| Crystal | Space group | Method | Remark | Mixing energy relative to K2NaP and K2LiP in the P63/mmc structure [meV per atom] |
|---|---|---|---|---|
| monoclinic ordered K2Na0.5Li0.5P | C2/m, #12 | PET-OMat-S+D3(BJ) (machine-learned potential) | doubtful: the cell and its end members may not have kept one structure | 6.315 |